{"compound": "reactant-side complex (gas-phase ligand exchange, TiH₂Br₂ + AlH₃ → TiH₃Br + AlH₂Br)", "system": "singlet", "method": "ωB97X-D3(BJ)", "Ti-Br distance (bond that the reaction breaks) [Å]": 2.31, "Ti-Br Mayer bond order (bond that the reaction breaks)": 1.19, "Al-H distance (bond that the reaction breaks) [Å]": 1.75, "Al-H Mayer bond order (bond that the reaction breaks)": 0.42, "Ti-H distance (bond that the reaction forms) [Å]": 1.78, "Ti-H Mayer bond order (bond that the reaction forms)": 0.52}
{"compound": "the transition state of the gas-phase insertion TiBr4 + GeH2 → Ti(GeH2Br)Br3", "system": "singlet path", "method": "ωB97X-D3(BJ)", "Ti-Br distance (breaking bond) [Å]": 2.34, "Ti-Br Mayer bond order (breaking bond)": 1.06, "Ti-Ge distance (forming bond) [Å]": 3.73, "Ti-Ge Mayer bond order (forming bond)": 0.04, "Ge-Br distance (forming bond) [Å]": 2.80, "Ge-Br Mayer bond order (forming bond)": 0.28}
{"compound": "intermediate in the gas-phase exchange of ligands between TiBr₄ and TiCl₄ to give TiBr₃Cl and TiBrCl₃", "system": "singlet, with both the old and the new bonds", "method": "ωB97X-D3(BJ)", "Ti-Br distance (bond that the reaction breaks) [Å]": 2.55, "Ti-Br Mayer bond order (bond that the reaction breaks)": 0.66, "Ti-Cl distance (bond that the reaction breaks) [Å]": 2.43, "Ti-Cl Mayer bond order (bond that the reaction breaks)": 0.62, "Ti-Cl distance (bond that the reaction forms) [Å]": 2.42, "Ti-Cl Mayer bond order (bond that the reaction forms)": 0.64}
{"compound": "saddle point for the gas-phase Ti(OH)₂Br₂ + H₂O → Ti(OH)₃Br + HBr protonolysis reaction", "system": "singlet path", "method": "ωB97X-D3(BJ)", "Ti-Br distance (breaking bond) [Å]": 3.33, "Ti-Br Mayer bond order (breaking bond)": 0.21, "H-O distance (breaking bond) [Å]": 1.25, "H-O Mayer bond order (breaking bond)": 0.37, "Ti-O distance (forming bond) [Å]": 1.92, "Ti-O Mayer bond order (forming bond)": 0.72}
{"compound": "homogeneous gas reaction in which TiH₃Br and SiH₄ swap ligands to yield TiH₄ and SiH₃Br", "method": "ωB97X-D3(BJ)", "Ti-Br distance (reacting bond in the first reactant) [Å]": 2.31, "Ti-Br Mayer bond order (reacting bond in the first reactant)": 1.13, "Hirshfeld charge on the Ti in the first reactant [e]": 0.49, "Si-H distance (reacting bond in the second reactant) [Å]": 1.48, "Si-H Mayer bond order (reacting bond in the second reactant)": 0.96, "Hirshfeld charge on the Si in the second reactant [e]": 0.29}